Computed values

GdCl2 in P2/c | r2SCAN+rVV10 | formation energy -2.30 eV/atom
Ba2MnTiO6 in R3m | r²SCAN | formation energy -3.02 eV/atom